DFT results

Formula	Symmetry	Functional	Volume [Å³/atom]
RhGeAs	Pmn2₁, #31	r2SCAN	16.9